| crystal | symmetry | system | theory | remark | result |
|---|---|---|---|---|---|
| 4H-SiC | P63mc | As substituting for Si adjacent to Cl substituting for C, in the hh configuration (C on h, Si on h), M = 0 μB (q = +2) and 1 μB (q = +1), metastable structure at q = +2 | DD-r2SCAN | depends on the cell's size; such values missed their lab check | vertical photoluminescence energy for electron capture at charge +2 0.76 eV; vertical optical ionization energy, electron to the conduction band, initial charge state +1 1.93 eV; vertical optical emission energy, defect to valence band, charge +1 before capture 1.57 eV; vertical photoionization energy for hole emission from charge state +2 2.74 eV |
| bare Ru(0001) surface | - | surface Ru atom (bonded to 9 Ru, and to 2 C of the adsorbate; level with the adsorbate-free surface's top heavy atom; one of 3 alike) beside intact adsorbed NiCp2, coverage 0.99 × 10¹⁴ cm⁻² | r2SCAN on r2SCAN+rVV10 geometries | partly dissociated, with a bond stretched by over 18% | ground-state QTAIM charge of Ru 0.10 e; final-state Bader charge of Ru, including the core-hole charge -0.21 e |